LAK predicts that NbAlB4 (space group Pmmm) has a near-Fermi-level density of states (DOS, window half-width ≈ 0.2 eV) of 0.197 states/eV per atom.